DFT results

| compound | symmetry | case | functional | remark | result |
|---|---|---|---|---|---|
| Nb5Ba2O9 | P4/mmm | at the r2SCAN equilibrium geometry | hybrid DFT (HSE06) | - | average carrier speed at the Fermi level 6.93 ×10⁵ m/s |
| bare W(110) surface | - | reaction HfCp(NMe2)3 → Hf(C5H5)(NMe2)2* + NMe2* (HfCp(NMe2)3 = (cyclopentadienyl)tris(dimethylamido)hafnium) at a full inhibitor layer of pyrrole (bound by pyrrole → C4H4N* + ½ H2; 4.7 per nm²), less one molecule per cell,, 1.48 nm² supercell | rev-vdW-DF2//r2SCAN+rVV10 | not checked against measurements; from a constrained structure, not a true saddle; the inhibitors move aside, over an unknown barrier | TS energy relative to separated reactants 1.71 eV; surface reaction barrier starting from the adsorbed state 2.68 eV; ΔE‡ shift of the TS level by the inhibitor (inhibited − uninhibited, best site on each) 4.09 eV |
| freestanding (011)-oriented Hf0.5Zr0.5O2 thin film 8 cation layers thick, cut from the ferroelectric orthorhombic Pca2_1 phase | - | Ps along c, interleaved Hf and Zr atomic layers, double-sided NH3 adsorption, 3 per side per 37 Å² cell | r2SCAN+rVV10 | not checked against measurements | average M–NH2 distance for NH2 bridging 2 metal centers on the P+ side 2.31 angstrom; mean Bader charge of μ_2-NH2 on the face at the positive end of the polarization -0.64 e; mean Bader charge of NH3 bound to no cations (at the polarization's positive face) 0.01 e; mean M–(μ_1-NH3) distance on the P+ side 2.39 angstrom; mean Bader charge on NH3 bonded to 1 cation at the positive polar face 0.05 e; average metal–oxygen bond distance for O bonded to 3 cations at the positively poled surface 2.11 angstrom |
| GaN | - | vacancy–Si complex (V_N–Si_Ga), total magnetic moment 1 μB for q = +3 and 0 μB for q = +2, metastable configuration at q = +2 | HISS | one charge is never the lowest (negative U); the pair isn't bound at some charges; such values missed their lab check | PL band width W(0 K) for electron capture by the +3 state 0.43 eV |
| gas-phase silylation reaction WBr5 + SiH4 → W(SiH3)Br4 + HBr | - | - | ωB97X-D3(BJ) | - | reaction entropy change ΔS at 298 K and a pressure of 1 bar 13.0 J/(mol K); zero-point energy correction to the reaction enthalpy -1.7 kJ mol⁻¹ |
| SiH4 adsorbed on Si-terminated PtSi(011) (axes b < a < c) | - | - | rev-vdW-DF2 | this method missed its lab check | chemisorption or physisorption energy (negative if bound) -0.22 eV |
| hexagonal wurtzite Al0.67Sc0.33N having Mg on 6.25% of its cation sites and compensating vacancies on 2.08% of its N sites | - | fully relaxed, single Al29Sc16Mg3N47 SQS | DFT (r2SCAN) | the same calculation in r2SCAN+rVV10 missed its lab check | piezoelectric coupling coefficient kt^2 23.1 % |
| 2H-filled V_O in a-InGaZnO4 (cooled at 3 K/ps) | - | EF = EC, 8 sampled sites capable of trapping electrons | DFT (r2SCAN) | a learned potential made the glass; not checked against measurements | proportion of sites with a stable charge of +2 100 % |
| cubic ZrN | - | at the r2SCAN equilibrium geometry | r2SCAN + Boltzmann transport with a constant mean free path | not checked against measurements | relative resistivity change in a transverse magnetic field (orbital effect, averaged over three axes, B times mean free path of 100 T nm) 0.63 %; relative resistivity change in a transverse magnetic field (orbital effect, averaged over three axes, B times mean free path of 1000 T nm) 9.2 %; three-axis-averaged longitudinal orbital magnetoresistance at Bλ = 100 T·nm 0.42 %; three-axis-averaged longitudinal orbital magnetoresistance at Bλ = 1000 T·nm 3.8 % |
| the reaction SiH3Cl* → SiH2Cl* + H* on Si-terminated tetragonal MoSi2(112) precovered with 16.9 Si per nm² | - | 1.24 nm² cell | harmonic transition-state theory on rev-vdW-DF2 | this method missed its lab check on clean surfaces' barriers; the surface itself rearranges; the layer rearranges into a lower form than its reference; the layer has a lower arrangement that the search missed; counts from the reactant's rearranged layer | 200 °C forward rate constant, log10(k/s⁻¹) 8.7; 300 °C forward rate constant, log10(k/s⁻¹) 9.2; 400 °C forward rate constant, log10(k/s⁻¹) 9.6; base-10 logarithm of the per-site reverse rate constant in s⁻¹ at 300 °C and unit coverages -1.0 |
| periodic bulk crystal of PbF2 | Fm-3m | etch reaction PbF2(s) + Hhfac(g) → PbF(hfac)(g) + HF(g) | rev-vdW-DF2//r2SCAN+rVV10 | only r2SCAN+rVV10 has a lab check's verdict | ΔE_rxn per atom removed (overall reaction) 1.88 eV |
| amorphous multicomponent oxide with In, Ga and Zn cations in a mole ratio of 2:1:2 | - | O atom (neighbours Ga at 1.94 Å (which has 3 O), In at 2.21 Å (6 O), In at 2.29 Å (6 O), In at 2.30 Å (6 O); 2.97 Å from the defect) at an O vacancy holding one H (charge +1; as H on metal; the missing O was bonded to 1 In and 2 Ga; nearest metals Ga at 2.1 Å, Ga at 2.4 Å, In at 2.7 Å, Zn at 3.2 Å and Zn at 3.2 Å) | DFT (r2SCAN) | such values missed their lab check; a learned potential made the glass; the sign means little, as η is near 1 | NQCC C_Q for ¹⁷O 2.29 MHz; quadrupolar asymmetry 0.92 |